- ferroelectric orthorhombic hafnium oxide, W incorporated on the Hf sublattice (W_Hf), net spin 1 μB at charge -5 and 0 μB at charge -6: DD-r²SCAN (remark: one charge is never the lowest (negative U); the same atoms are lower as another defect; an unsure charge correction; such barriers missed their lab check, and real ones can be far lower) classical electron capture barrier at charge -5 from the configuration coordinate diagram 0.18 eV, Marcus barrier for conduction-band electron capture by the -5 charge state 0.08 eV
- anatase titanium dioxide (space group I4_1/amd), Co incorporated on the Ti sublattice (Co_Ti), net spin 3 μB at charge +2 and 2 μB at charge +1, in a metastable form at charge +1: HISS (remark: the same atoms are lower as another defect; the spin is unsure; the carrier changes its orbital on the way; such barriers missed their lab check, and real ones can be far lower) classical electron capture barrier at charge +2 from the configuration coordinate diagram 1.47 eV, Marcus barrier for conduction-band electron capture by the +2 charge state 1.71 eV
- monoclinic ZrO2 (space group P21/c), Cu on Zr's site, net spin 1 μB at charge 0 and 0 μB at charge -1: DD-r²SCAN (remark: the spin is unsure; a lower electronic state was found; from an extrapolated curve; such barriers missed their lab check, and real ones can be far lower) classical electron capture barrier at charge 0 from the configuration coordinate diagram 2.07 eV
- β-gallium oxide, Nb incorporated on the Ga sublattice (Nb_Ga), on the Ga site with 6 O neighbours at a mean 2.00 Å, net spin 0 μB at charge +2 and 1 μB at charge +1: HSE (remark: from an extrapolated curve; such barriers missed their lab check, and real ones can be far lower) classical electron capture barrier at charge +2 from the configuration coordinate diagram 0.00 eV